Relaxed structures from a DFT study of an Al vacancy near the interface of pseudomorphic Al0.5Ga0.5N on GaN(0001)

They can include metastable forms and reference structures, such as a clean host or a free molecule. Learned potentials proposed many of the starting structures, and made any amorphous part.

A periodic cell (Al39Ga120N160, net moment 3 μB), relaxed in HSE06:
319
Lattice="12.7344 0 0 0 11.0283 0 0 0 25.6158" pbc="T T T"
N 0.002 1.84 0.725
N 3.18 1.837 0.68
N 6.369 1.84 0.729
N 9.548 1.838 0.685
N 1.589 4.595 0.684
N 4.777 4.597 0.729
N 7.956 4.595 0.685
N 11.144 4.597 0.729
N 3.185 7.354 0.729
N 6.365 7.352 0.685
N 9.552 7.354 0.73
N 12.732 7.352 0.685
N 1.593 10.112 0.725
N 4.773 10.109 0.684
N 7.96 10.111 0.73
N 11.14 10.109 0.684
Ga 1.596 0.923 1.348
Ga 4.769 0.917 1.335
Ga 11.138 0.917 1.335
Ga 0.004 3.679 1.349
Ga 3.178 3.673 1.335
Ga 9.545 3.674 1.337
Ga 1.586 6.431 1.337
Ga 7.953 6.431 1.338
Ga 3.187 9.195 1.349
Ga 6.361 9.188 1.337
Ga 12.729 9.189 1.335
Ga 7.963 0.923 1.351
Ga 6.372 3.68 1.351
Ga 4.779 6.437 1.351
Ga 11.147 6.437 1.35
Ga 9.556 9.194 1.351
N 1.593 0.921 3.304
N 4.772 0.919 3.296
N 7.96 0.921 3.305
N 11.14 0.919 3.296
N 0.001 3.677 3.304
N 3.181 3.675 3.296
N 6.368 3.678 3.306
N 9.548 3.676 3.297
N 1.589 6.433 3.297
N 4.776 6.435 3.305
N 7.956 6.433 3.297
N 11.143 6.435 3.305
N 3.184 9.192 3.304
N 6.364 9.19 3.297
N 9.552 9.192 3.305
N 12.732 9.19 3.296
Ga 3.183 1.839 3.935
Ga 6.365 1.838 3.932
Ga 9.551 1.839 3.935
Ga 12.733 1.838 3.931
Ga 1.592 4.596 3.935
Ga 4.773 4.595 3.932
Ga 7.959 4.596 3.936
Ga 11.141 4.595 3.932
Ga 0 7.354 3.935
Ga 3.182 7.353 3.931
Ga 6.367 7.353 3.936
Ga 9.549 7.352 3.932
Ga 1.59 10.11 3.931
Ga 4.775 10.111 3.935
Ga 7.957 10.109 3.932
Ga 11.143 10.111 3.935
N 3.182 1.839 5.892
N 6.365 1.838 5.891
N 9.55 1.839 5.893
N 12.733 1.838 5.891
N 1.591 4.595 5.892
N 4.774 4.595 5.891
N 7.958 4.596 5.893
N 11.141 4.595 5.891
N 3.182 7.353 5.89
N 6.366 7.352 5.893
N 9.549 7.352 5.891
N 12.733 7.353 5.892
N 1.59 10.11 5.89
N 4.774 10.11 5.893
N 7.957 10.109 5.89
N 11.142 10.11 5.892
Ga 1.59 0.919 6.524
Ga 4.774 0.92 6.525
Ga 7.957 0.919 6.524
Ga 11.141 0.92 6.524
Ga 3.183 3.676 6.525
Ga 6.365 3.676 6.524
Ga 9.549 3.677 6.525
Ga 12.732 3.676 6.524
Ga 1.591 6.434 6.523
Ga 4.774 6.433 6.524
Ga 7.958 6.433 6.526
Ga 11.14 6.433 6.524
Ga -0.001 9.191 6.524
Ga 3.181 9.19 6.524
Ga 6.366 9.19 6.524
Ga 9.549 9.19 6.524
N 1.589 0.919 8.485
N 4.773 0.92 8.482
N 7.957 0.918 8.483
N 11.14 0.92 8.482
N 3.182 3.676 8.482
N 6.365 3.676 8.484
N 9.548 3.676 8.482
N 12.731 3.676 8.484
N 1.59 6.434 8.48
N 4.773 6.433 8.484
N 7.957 6.433 8.483
N 11.14 6.433 8.484
N 3.181 9.19 8.483
N 6.366 9.19 8.481
N 9.547 9.189 8.483
N 12.733 9.19 8.481
Ga 3.182 1.839 9.115
Ga 6.365 1.838 9.116
Ga 9.549 1.839 9.114
Ga 12.731 1.838 9.117
Ga 1.591 4.597 9.112
Ga 4.773 4.595 9.117
Ga 7.958 4.595 9.117
Ga 11.138 4.595 9.117
Ga -0.001 7.352 9.114
Ga 3.181 7.351 9.117
Ga 6.367 7.353 9.116
Ga 9.547 7.351 9.118
Ga 1.589 10.108 9.117
Ga 4.775 10.109 9.111
Ga 7.956 10.108 9.117
Ga 11.14 10.109 9.112
N 3.183 1.839 11.074
N 6.364 1.837 11.075
N 9.549 1.84 11.07
N 12.729 1.837 11.078
N 1.591 4.6 11.067
N 4.773 4.594 11.076
N 7.959 4.595 11.074
N 11.136 4.594 11.076
N 3.179 7.349 11.076
N 0 7.352 11.07
N 6.368 7.353 11.072
N 9.545 7.35 11.078
N 1.587 10.108 11.078
N 4.777 10.108 11.066
N 7.954 10.107 11.077
N 11.14 10.109 11.067
Ga 1.59 0.919 11.7
Ga 4.774 0.915 11.708
Ga 7.958 0.92 11.704
Ga 11.135 0.915 11.71
Ga 0 3.681 11.7
Ga 3.178 3.68 11.708
Ga 6.366 3.676 11.707
Ga 9.546 3.674 11.717
Ga 1.587 6.434 11.716
Ga 4.776 6.434 11.705
Ga 7.954 6.43 11.716
Ga 11.142 6.434 11.704
Ga 3.186 9.19 11.699
Ga 6.363 9.188 11.715
Ga 9.549 9.191 11.703
Ga 12.726 9.187 11.71
N 3.218 9.209 13.65
N 1.617 0.936 13.667
N 4.745 0.895 13.671
N 7.986 0.935 13.658
N 11.107 0.896 13.673
N 0.031 3.7 13.651
N 3.147 3.665 13.672
N 6.394 3.691 13.662
N 9.52 3.657 13.685
N 1.56 6.421 13.685
N 7.927 6.413 13.684
N 4.805 6.45 13.659
N 11.17 6.452 13.658
N 6.336 9.171 13.683
N 9.577 9.206 13.659
N 12.695 9.173 13.673
Al 3.179 1.838 14.237
Ga 0.003 1.837 14.262
Ga 6.365 1.836 14.28
Al 9.548 1.835 14.264
Al 1.588 4.598 14.263
Ga 4.773 4.596 14.28
Al 7.955 4.591 14.267
Ga 11.145 4.597 14.279
Al 6.365 7.35 14.265
Ga 3.187 7.357 14.278
Ga 9.55 7.352 14.277
Al 12.729 7.355 14.265
Ga 1.591 10.116 14.261
Al 4.773 10.108 14.262
Ga 7.959 10.111 14.276
Al 11.137 10.108 14.259
N 3.358 1.941 16.101
N 9.499 1.817 16.161
N 6.407 1.851 16.239
N 12.531 1.989 16.168
N 1.559 4.59 16.164
N 4.814 4.622 16.239
N 7.925 4.574 16.164
N 11.154 4.63 16.239
N 6.34 7.335 16.163
N 12.687 7.32 16.163
N 3.228 7.352 16.239
N 9.571 7.372 16.238
N 1.619 9.859 16.168
N 4.753 10.086 16.163
N 7.986 10.126 16.238
N 11.097 10.085 16.16
Ga 4.787 0.892 16.828
Al 7.96 0.918 16.805
Ga 11.098 0.89 16.823
Al 0.001 3.735 16.823
Ga 3.167 3.706 16.827
Al 6.371 3.674 16.801
Ga 9.539 3.667 16.805
Ga 1.584 6.443 16.807
Al 4.794 6.433 16.805
Ga 7.949 6.423 16.807
Al 11.132 6.442 16.806
Al 3.235 9.167 16.823
Ga 6.367 9.181 16.809
Al 9.545 9.19 16.803
Ga 12.684 9.169 16.823
N 7.993 0.937 18.701
N 0.032 3.712 18.706
N 6.402 3.695 18.699
N 4.815 6.455 18.701
N 11.171 6.455 18.701
N 3.229 9.204 18.707
N 9.582 9.21 18.699
N 4.755 0.898 18.776
N 11.099 0.896 18.772
N 3.155 3.672 18.775
N 9.518 3.657 18.768
N 1.56 6.419 18.769
N 7.927 6.415 18.768
N 6.338 9.172 18.77
N 12.691 9.165 18.772
N 1.623 0.939 18.893
Ga 6.383 1.845 19.342
Al 9.539 1.836 19.341
Al 3.205 1.853 19.33
Ga 12.719 1.856 19.32
Al 1.587 4.598 19.347
Ga 4.792 4.606 19.342
Al 7.953 4.592 19.336
Ga 11.142 4.605 19.343
Al 12.724 7.344 19.341
Ga 3.196 7.351 19.343
Al 6.364 7.35 19.34
Ga 9.555 7.359 19.341
Ga 1.598 10.09 19.321
Al 4.774 10.106 19.348
Ga 7.967 10.114 19.341
Al 11.132 10.105 19.346
N 3.16 1.826 21.231
N 9.513 1.819 21.232
N 1.557 4.578 21.235
N 7.924 4.576 21.23
N 6.333 7.333 21.232
N 12.698 7.33 21.232
N 4.743 10.089 21.237
N 11.106 10.089 21.235
N 0.021 1.862 21.297
N 6.401 1.857 21.302
N 4.809 4.616 21.302
N 11.169 4.616 21.302
N 3.216 7.368 21.302
N 9.58 7.372 21.301
N 1.622 10.117 21.298
N 7.99 10.128 21.302
Al 1.597 0.923 21.846
Ga 4.769 0.914 21.871
Al 7.965 0.923 21.873
Ga 11.131 0.915 21.869
Al 0.003 3.682 21.869
Ga 3.176 3.675 21.87
Al 6.374 3.681 21.872
Ga 9.539 3.671 21.87
Ga 1.581 6.429 21.872
Al 4.783 6.438 21.873
Ga 7.949 6.428 21.869
Al 11.146 6.438 21.872
Al 3.189 9.192 21.87
Ga 6.359 9.185 21.872
Al 9.555 9.194 21.873
Ga 12.724 9.184 21.869
N 1.627 0.941 23.75
N 4.743 0.9 23.828
N 7.994 0.94 23.766
N 11.108 0.9 23.826
N 0.035 3.699 23.764
N 3.15 3.659 23.827
N 6.403 3.697 23.766
N 9.516 3.657 23.827
N 1.558 6.416 23.828
N 7.925 6.414 23.827
N 4.811 6.455 23.766
N 11.177 6.455 23.766
N 3.219 9.211 23.765
N 6.334 9.171 23.829
N 9.585 9.211 23.766
N 12.7 9.171 23.826
Ga 0.007 1.841 24.387
Al 3.178 1.836 24.396
Ga 6.373 1.842 24.394
Al 9.547 1.837 24.402
Al 1.588 4.594 24.401
Ga 4.781 4.599 24.394
Al 7.955 4.594 24.403
Ga 11.148 4.599 24.393
Ga 3.189 7.357 24.394
Al 6.364 7.351 24.403
Ga 9.556 7.356 24.394
Al 12.73 7.352 24.402
Ga 1.597 10.116 24.387
Al 4.772 10.108 24.402
Ga 7.964 10.113 24.395
Al 11.139 10.108 24.401

A periodic cell (Al39Ga120N160, net moment 1 μB), relaxed in HSE06:
319
Lattice="12.7344 0 0 0 11.0283 0 0 0 25.6158" pbc="T T T"
N 0.002 1.838 0.726
N 3.18 1.836 0.682
N 6.368 1.839 0.73
N 9.548 1.836 0.685
N 1.589 4.593 0.685
N 4.777 4.595 0.73
N 7.956 4.593 0.685
N 11.143 4.596 0.729
N 3.185 7.353 0.729
N 6.364 7.35 0.685
N 9.552 7.353 0.729
N 12.731 7.35 0.684
N 1.593 10.11 0.725
N 4.773 10.107 0.684
N 7.96 10.11 0.73
N 11.14 10.107 0.684
Ga 1.596 0.921 1.35
Ga 4.769 0.915 1.337
Ga 11.137 0.915 1.337
Ga 3.177 3.672 1.337
Ga 9.545 3.673 1.338
Ga 1.586 6.43 1.337
Ga 7.953 6.43 1.338
Ga 3.187 9.193 1.349
Ga 6.361 9.187 1.338
Ga 12.729 9.187 1.336
Ga 7.963 0.921 1.352
Ga 0.004 3.678 1.35
Ga 6.371 3.678 1.352
Ga 4.779 6.436 1.351
Ga 11.147 6.436 1.351
Ga 9.555 9.192 1.351
N 1.593 0.92 3.304
N 4.772 0.918 3.296
N 7.96 0.92 3.305
N 11.14 0.918 3.296
N 0.001 3.677 3.305
N 3.18 3.675 3.297
N 6.368 3.677 3.306
N 9.548 3.675 3.297
N 1.589 6.432 3.297
N 4.776 6.434 3.305
N 7.956 6.432 3.297
N 11.143 6.434 3.305
N 3.184 9.192 3.304
N 6.364 9.189 3.297
N 9.552 9.191 3.305
N 12.732 9.19 3.296
Ga 3.183 1.839 3.936
Ga 6.365 1.837 3.933
Ga 9.551 1.839 3.936
Ga 12.732 1.837 3.933
Ga 1.592 4.596 3.936
Ga 4.773 4.595 3.933
Ga 7.959 4.596 3.936
Ga 11.141 4.595 3.933
Ga 0 7.353 3.935
Ga 3.182 7.352 3.932
Ga 6.367 7.353 3.936
Ga 9.549 7.352 3.933
Ga 1.59 10.109 3.932
Ga 4.775 10.11 3.936
Ga 7.957 10.108 3.932
Ga 11.143 10.11 3.936
N 3.183 1.839 5.893
N 6.365 1.838 5.891
N 9.55 1.839 5.893
N 12.733 1.838 5.891
N 1.591 4.596 5.893
N 4.774 4.596 5.891
N 7.958 4.596 5.892
N 11.141 4.596 5.891
N -0.001 7.353 5.891
N 3.182 7.353 5.889
N 6.367 7.353 5.892
N 9.549 7.352 5.891
N 1.59 10.11 5.89
N 4.774 10.11 5.892
N 7.958 10.109 5.89
N 11.142 10.11 5.892
Ga 1.59 0.919 6.526
Ga 4.774 0.92 6.526
Ga 7.957 0.919 6.524
Ga 11.142 0.92 6.526
Ga 3.183 3.677 6.526
Ga 6.366 3.677 6.524
Ga 9.55 3.677 6.525
Ga 12.732 3.676 6.525
Ga 1.591 6.435 6.524
Ga 4.773 6.434 6.525
Ga 7.958 6.434 6.526
Ga 11.141 6.434 6.525
Ga -0.001 9.191 6.525
Ga 3.181 9.191 6.525
Ga 6.366 9.191 6.524
Ga 9.549 9.19 6.525
N 1.59 0.92 8.485
N 4.773 0.92 8.483
N 7.957 0.919 8.482
N 11.142 0.92 8.482
N 3.182 3.677 8.483
N 6.366 3.678 8.482
N 9.549 3.678 8.481
N 12.732 3.677 8.485
N 1.59 6.436 8.479
N 4.773 6.435 8.483
N 7.958 6.434 8.482
N 11.141 6.435 8.484
N -0.001 9.192 8.48
N 3.181 9.191 8.482
N 6.367 9.191 8.48
N 9.549 9.191 8.483
Ga 3.182 1.839 9.116
Ga 6.366 1.839 9.114
Ga 9.55 1.84 9.113
Ga 12.732 1.838 9.119
Ga 1.591 4.6 9.111
Ga 4.774 4.597 9.115
Ga 7.959 4.597 9.116
Ga 11.139 4.597 9.117
Ga 0 7.355 9.117
Ga 3.18 7.354 9.119
Ga 6.367 7.354 9.115
Ga 9.548 7.353 9.118
Ga 1.589 10.11 9.119
Ga 4.775 10.109 9.112
Ga 7.956 10.109 9.117
Ga 11.142 10.109 9.114
N 3.183 1.841 11.076
N 6.366 1.84 11.073
N 9.55 1.842 11.069
N 12.731 1.838 11.081
N 1.591 4.604 11.066
N 4.774 4.598 11.074
N 7.96 4.597 11.073
N 11.136 4.597 11.075
N 0.001 7.357 11.071
N 3.179 7.354 11.076
N 6.369 7.354 11.072
N 9.546 7.352 11.077
N 1.587 10.11 11.076
N 4.777 10.108 11.065
N 7.955 10.108 11.076
N 11.142 10.109 11.067
Ga 1.59 0.915 11.708
Ga 4.778 0.913 11.701
Ga 7.96 0.92 11.702
Ga 11.134 0.914 11.707
Ga 0 3.685 11.696
Ga 3.179 3.685 11.701
Ga 6.367 3.678 11.703
Ga 9.547 3.676 11.715
Ga 1.587 6.439 11.719
Ga 4.774 6.439 11.705
Ga 7.955 6.433 11.715
Ga 11.144 6.439 11.704
Ga 3.182 9.195 11.711
Ga 6.363 9.189 11.715
Ga 9.551 9.192 11.704
Ga 12.731 9.192 11.724
N 0.03 3.705 13.648
N 1.62 0.94 13.675
N 4.752 0.896 13.664
N 7.988 0.935 13.656
N 11.105 0.897 13.67
N 3.151 3.673 13.665
N 6.395 3.693 13.66
N 9.52 3.658 13.684
N 1.56 6.424 13.686
N 7.927 6.414 13.683
N 4.806 6.455 13.658
N 11.17 6.454 13.657
N 3.217 9.214 13.653
N 6.338 9.172 13.682
N 9.576 9.207 13.658
N 12.697 9.177 13.678
Ga 0.003 1.837 14.234
Al 3.187 1.843 14.197
Ga 6.369 1.837 14.273
Al 9.548 1.835 14.259
Al 1.589 4.604 14.258
Ga 4.777 4.603 14.273
Al 7.956 4.593 14.264
Ga 11.143 4.603 14.273
Ga 3.186 7.367 14.286
Al 6.365 7.352 14.262
Ga 9.551 7.354 14.275
Al 12.73 7.362 14.272
Al 4.77 10.105 14.261
Ga 7.96 10.109 14.276
Al 11.141 10.104 14.262
Ga 1.593 10.113 14.351
N 3.416 1.979 16.072
N 12.487 2.016 16.148
N 9.497 1.817 16.159
N 6.408 1.85 16.235
N 1.558 4.587 16.163
N 4.819 4.623 16.235
N 7.924 4.574 16.163
N 11.147 4.63 16.236
N 3.234 7.346 16.242
N 6.342 7.332 16.161
N 12.679 7.311 16.165
N 9.568 7.369 16.236
N 1.621 9.97 16.227
N 4.749 10.081 16.162
N 7.985 10.122 16.238
N 11.098 10.079 16.161
Ga 4.808 0.872 16.826
Al 7.96 0.913 16.801
Ga 11.081 0.871 16.819
Ga 3.174 3.741 16.83
Al 6.374 3.674 16.8
Ga 9.535 3.667 16.804
Al 12.728 3.763 16.824
Al 4.793 6.44 16.803
Ga 7.948 6.424 16.805
Al 11.133 6.448 16.803
Ga 1.581 6.458 16.799
Ga 0.012 9.193 16.799
Al 3.171 9.191 16.801
Ga 6.359 9.177 16.805
Al 9.55 9.186 16.801
N 7.992 0.933 18.698
N 0.032 3.708 18.705
N 6.402 3.691 18.698
N 4.817 6.45 18.701
N 11.167 6.45 18.701
N 3.229 9.197 18.707
N 9.581 9.208 18.699
N 4.752 0.895 18.772
N 11.099 0.893 18.769
N 3.155 3.669 18.774
N 9.517 3.653 18.767
N 1.559 6.414 18.767
N 7.926 6.411 18.768
N 6.336 9.169 18.769
N 12.689 9.159 18.773
N 1.622 0.939 18.957
Ga 6.386 1.842 19.342
Al 9.536 1.832 19.339
Al 3.229 1.862 19.349
Ga 12.695 1.864 19.337
Al 1.586 4.599 19.348
Ga 4.797 4.608 19.344
Al 7.953 4.59 19.336
Ga 11.137 4.607 19.343
Ga 3.196 7.35 19.337
Al 6.364 7.348 19.339
Al 12.722 7.343 19.334
Ga 9.554 7.356 19.339
Ga 1.596 10.061 19.315
Al 4.769 10.096 19.343
Ga 7.966 10.109 19.339
Al 11.136 10.095 19.341
N 3.159 1.823 21.238
N 9.513 1.816 21.23
N 1.556 4.574 21.236
N 7.923 4.573 21.229
N 6.333 7.33 21.232
N 12.697 7.326 21.23
N 4.742 10.087 21.235
N 11.104 10.087 21.233
N 0.02 1.859 21.302
N 6.399 1.854 21.301
N 4.808 4.612 21.302
N 11.169 4.612 21.302
N 3.215 7.364 21.301
N 9.579 7.368 21.301
N 1.621 10.115 21.299
N 7.989 10.125 21.301
Al 1.596 0.916 21.856
Ga 4.772 0.907 21.875
Al 7.964 0.919 21.872
Ga 11.126 0.908 21.872
Al 0.002 3.682 21.874
Ga 3.174 3.676 21.876
Al 6.374 3.678 21.872
Ga 9.538 3.668 21.87
Ga 1.581 6.429 21.87
Al 4.782 6.436 21.872
Ga 7.948 6.425 21.869
Al 11.145 6.436 21.871
Al 3.189 9.188 21.868
Ga 6.358 9.182 21.87
Al 9.554 9.191 21.871
Ga 12.722 9.18 21.866
N 1.626 0.939 23.755
N 4.742 0.898 23.829
N 7.993 0.938 23.766
N 11.107 0.898 23.827
N 0.034 3.696 23.766
N 3.15 3.657 23.829
N 6.402 3.695 23.766
N 9.516 3.655 23.827
N 1.557 6.413 23.828
N 7.924 6.412 23.827
N 4.811 6.452 23.766
N 11.176 6.452 23.765
N 3.219 9.209 23.764
N 6.333 9.169 23.828
N 9.584 9.209 23.765
N 12.699 9.169 23.825
Ga 0.006 1.839 24.391
Al 3.178 1.834 24.4
Ga 6.373 1.84 24.396
Al 9.546 1.835 24.404
Al 1.587 4.593 24.404
Ga 4.782 4.598 24.396
Al 7.955 4.592 24.403
Ga 11.146 4.598 24.395
Al 6.364 7.349 24.403
Al 12.73 7.349 24.402
Ga 3.188 7.354 24.394
Ga 9.555 7.354 24.394
Ga 1.596 10.112 24.389
Al 4.771 10.105 24.403
Ga 7.964 10.111 24.395
Al 11.138 10.105 24.402

A periodic cell (Al39Ga120N160, charge -1, net moment 2 μB), relaxed in HSE06:
319
Lattice="12.7344 0 0 0 11.0283 0 0 0 25.6158" pbc="T T T"
N 0.001 1.84 0.72
N 3.179 1.837 0.678
N 6.367 1.84 0.727
N 9.547 1.837 0.68
N 1.588 4.594 0.68
N 4.776 4.596 0.727
N 7.955 4.594 0.682
N 11.143 4.597 0.724
N 3.184 7.354 0.725
N 6.364 7.351 0.682
N 9.551 7.354 0.726
N 12.731 7.352 0.68
N 1.592 10.111 0.72
N 4.772 10.108 0.681
N 7.959 10.111 0.727
N 11.139 10.109 0.679
Ga 1.594 0.922 1.343
Ga 4.768 0.917 1.332
Ga 7.963 0.922 1.347
Ga 11.137 0.917 1.33
Ga 0.003 3.679 1.344
Ga 3.176 3.673 1.331
Ga 6.37 3.679 1.348
Ga 9.545 3.674 1.332
Ga 1.585 6.431 1.331
Ga 4.778 6.437 1.347
Ga 7.953 6.431 1.333
Ga 11.146 6.436 1.345
Ga 3.186 9.194 1.344
Ga 6.361 9.188 1.333
Ga 9.555 9.194 1.345
Ga 12.728 9.189 1.329
N 1.592 0.921 3.299
N 4.772 0.919 3.293
N 7.959 0.921 3.302
N 11.139 0.919 3.291
N 0 3.678 3.3
N 3.18 3.675 3.292
N 6.367 3.678 3.303
N 9.547 3.676 3.293
N 1.588 6.433 3.292
N 4.776 6.435 3.302
N 7.956 6.433 3.294
N 11.143 6.435 3.3
N 3.184 9.192 3.3
N 6.364 9.19 3.294
N 9.551 9.192 3.301
N 12.731 9.19 3.291
Ga 3.183 1.839 3.933
Ga 6.365 1.838 3.931
Ga 9.551 1.839 3.934
Ga 12.732 1.838 3.929
Ga 1.591 4.596 3.933
Ga 4.772 4.595 3.931
Ga 7.959 4.596 3.935
Ga 11.141 4.595 3.93
Ga -0.001 7.354 3.933
Ga 3.181 7.353 3.93
Ga 6.367 7.353 3.935
Ga 9.549 7.352 3.931
Ga 1.589 10.11 3.929
Ga 4.774 10.111 3.934
Ga 7.957 10.109 3.931
Ga 11.143 10.111 3.933
N 3.183 1.839 5.889
N 6.366 1.838 5.888
N 9.55 1.839 5.889
N 12.733 1.839 5.886
N 1.591 4.596 5.889
N 4.774 4.596 5.888
N 7.959 4.596 5.89
N 11.141 4.596 5.887
N -0.001 7.353 5.888
N 3.182 7.353 5.886
N 6.367 7.353 5.89
N 9.549 7.353 5.888
N 1.59 10.11 5.886
N 4.774 10.11 5.889
N 7.958 10.11 5.887
N 11.142 10.11 5.888
Ga 1.59 0.919 6.527
Ga 4.774 0.92 6.527
Ga 7.958 0.919 6.526
Ga 11.142 0.92 6.527
Ga 3.182 3.677 6.528
Ga 6.366 3.677 6.526
Ga 9.55 3.677 6.527
Ga 12.732 3.676 6.526
Ga 1.59 6.435 6.526
Ga 4.773 6.434 6.526
Ga 7.959 6.434 6.528
Ga 11.141 6.434 6.527
Ga -0.001 9.191 6.527
Ga 3.181 9.191 6.526
Ga 6.367 9.191 6.526
Ga 9.55 9.191 6.527
N 1.59 0.92 8.48
N 4.774 0.92 8.481
N 7.959 0.919 8.482
N 11.142 0.92 8.478
N 3.182 3.677 8.481
N 6.367 3.677 8.482
N 9.55 3.677 8.48
N 12.732 3.676 8.48
N 1.59 6.436 8.477
N 4.774 6.435 8.482
N 7.959 6.433 8.481
N 11.141 6.434 8.482
N -0.001 9.192 8.478
N 3.181 9.191 8.48
N 6.367 9.19 8.479
N 9.55 9.191 8.481
Ga 3.18 1.838 9.123
Ga 6.366 1.838 9.12
Ga 9.553 1.839 9.122
Ga 12.733 1.838 9.126
Ga 1.59 4.599 9.118
Ga 4.774 4.596 9.121
Ga 7.96 4.596 9.122
Ga 11.141 4.595 9.124
Ga 0 7.355 9.122
Ga 3.18 7.353 9.123
Ga 6.367 7.353 9.12
Ga 9.55 7.353 9.124
Ga 1.589 10.11 9.126
Ga 4.775 10.109 9.117
Ga 7.958 10.109 9.123
Ga 11.144 10.111 9.121
N 3.182 1.839 11.076
N 6.367 1.838 11.074
N 9.553 1.841 11.071
N 12.731 1.838 11.075
N 1.591 4.602 11.066
N 4.775 4.596 11.075
N 7.961 4.596 11.074
N 11.139 4.595 11.076
N 0.001 7.356 11.07
N 3.18 7.352 11.075
N 6.37 7.353 11.072
N 9.547 7.352 11.078
N 1.588 10.11 11.075
N 4.778 10.108 11.065
N 7.956 10.108 11.077
N 11.144 10.112 11.067
Ga 1.583 0.916 11.729
Ga 4.775 0.914 11.71
Ga 7.964 0.921 11.711
Ga 11.143 0.918 11.733
Ga 0.001 3.676 11.718
Ga 3.177 3.682 11.711
Ga 6.368 3.677 11.711
Ga 9.551 3.674 11.727
Ga 1.587 6.436 11.727
Ga 4.774 6.437 11.712
Ga 7.958 6.432 11.723
Ga 11.146 6.435 11.714
Ga 3.181 9.194 11.717
Ga 6.364 9.189 11.721
Ga 9.556 9.194 11.712
Ga 12.732 9.193 11.733
N 1.617 0.937 13.674
N 4.751 0.895 13.668
N 7.988 0.936 13.659
N 11.108 0.897 13.678
N 0.034 3.705 13.652
N 3.15 3.671 13.669
N 6.396 3.691 13.664
N 9.521 3.657 13.688
N 1.561 6.426 13.688
N 7.929 6.412 13.686
N 4.807 6.451 13.66
N 11.17 6.453 13.659
N 3.222 9.21 13.651
N 6.34 9.17 13.684
N 9.578 9.207 13.661
N 12.695 9.177 13.678
Al 3.174 1.836 14.212
Ga 6.368 1.833 14.282
Al 9.557 1.832 14.279
Al 1.582 4.601 14.269
Ga 4.774 4.598 14.282
Al 7.959 4.59 14.272
Ga 11.153 4.596 14.295
Al 6.366 7.349 14.268
Ga 3.185 7.366 14.293
Ga 9.556 7.355 14.284
Al 12.729 7.365 14.28
Al 4.77 10.103 14.266
Ga 7.963 10.111 14.283
Al 11.145 10.113 14.274
Ga 0.009 1.841 14.361
Ga 1.595 10.12 14.361
N 3.409 1.971 16.079
N 6.4 1.845 16.242
N 9.48 1.814 16.168
N 12.59 1.977 16.22
N 1.549 4.592 16.167
N 4.816 4.614 16.241
N 7.92 4.574 16.168
N 11.136 4.653 16.247
N 3.242 7.327 16.247
N 6.342 7.329 16.165
N 12.675 7.314 16.17
N 9.564 7.381 16.243
N 1.639 9.921 16.22
N 4.752 10.073 16.165
N 7.982 10.123 16.243
N 11.1 10.09 16.168
Ga 4.797 0.867 16.826
Al 7.964 0.916 16.804
Ga 11.156 0.929 16.792
Ga 3.152 3.729 16.824
Al 6.371 3.669 16.801
Ga 9.546 3.66 16.797
Al 12.71 3.687 16.797
Ga 1.572 6.449 16.796
Al 4.794 6.428 16.805
Ga 7.953 6.423 16.805
Al 11.131 6.45 16.807
Ga 0.013 9.204 16.792
Al 3.177 9.17 16.798
Ga 6.362 9.175 16.806
Al 9.559 9.203 16.802
N 7.986 0.933 18.705
N 0.023 3.72 18.709
N 6.399 3.69 18.702
N 4.817 6.448 18.706
N 11.163 6.459 18.709
N 3.232 9.193 18.709
N 9.578 9.211 18.704
N 4.75 0.894 18.777
N 11.092 0.897 18.773
N 3.151 3.671 18.776
N 9.513 3.655 18.77
N 1.558 6.419 18.771
N 7.925 6.412 18.772
N 6.336 9.168 18.773
N 12.688 9.164 18.774
N 1.624 0.941 18.967
Ga 6.383 1.841 19.338
Al 9.539 1.832 19.329
Al 3.224 1.864 19.344
Ga 12.696 1.868 19.297
Al 1.575 4.599 19.337
Ga 4.791 4.604 19.338
Al 7.953 4.59 19.331
Ga 11.138 4.608 19.332
Ga 3.193 7.347 19.332
Al 6.364 7.348 19.337
Al 12.721 7.349 19.329
Ga 9.553 7.362 19.336
Ga 1.596 10.065 19.298
Al 4.768 10.095 19.341
Ga 7.966 10.111 19.336
Al 11.136 10.108 19.329
N 3.16 1.826 21.239
N 9.509 1.819 21.23
N 1.555 4.577 21.234
N 7.92 4.575 21.23
N 6.332 7.332 21.234
N 12.696 7.329 21.231
N 4.742 10.088 21.236
N 11.103 10.088 21.231
N 0.019 1.862 21.294
N 6.397 1.856 21.303
N 4.806 4.613 21.303
N 11.165 4.616 21.302
N 3.215 7.365 21.302
N 9.576 7.371 21.304
N 1.622 10.117 21.295
N 7.986 10.127 21.303
Al 1.59 0.92 21.841
Ga 4.769 0.91 21.869
Al 7.963 0.922 21.866
Ga 11.13 0.914 21.855
Al -0.001 3.681 21.859
Ga 3.171 3.678 21.867
Al 6.372 3.679 21.867
Ga 9.538 3.67 21.861
Ga 1.579 6.43 21.861
Al 4.78 6.437 21.867
Ga 7.948 6.427 21.864
Al 11.144 6.437 21.864
Al 3.186 9.19 21.861
Ga 6.357 9.183 21.866
Al 9.554 9.194 21.865
Ga 12.722 9.184 21.855
N 1.625 0.94 23.749
N 4.741 0.899 23.828
N 7.992 0.939 23.764
N 11.106 0.9 23.822
N 0.033 3.698 23.76
N 3.148 3.659 23.827
N 6.401 3.696 23.765
N 9.514 3.657 23.825
N 1.556 6.415 23.825
N 7.923 6.413 23.826
N 4.81 6.453 23.765
N 11.175 6.455 23.763
N 3.218 9.21 23.761
N 6.332 9.17 23.828
N 9.583 9.211 23.764
N 12.698 9.171 23.822
Ga 0.004 1.841 24.379
Al 3.176 1.835 24.392
Ga 6.372 1.841 24.39
Al 9.546 1.836 24.395
Al 1.585 4.595 24.395
Ga 4.779 4.598 24.389
Al 7.954 4.593 24.398
Ga 11.146 4.599 24.385
Al 6.363 7.35 24.398
Ga 3.187 7.356 24.387
Ga 9.554 7.356 24.387
Al 12.729 7.352 24.394
Ga 1.595 10.114 24.379
Al 4.77 10.106 24.397
Ga 7.963 10.112 24.389
Al 11.138 10.108 24.393
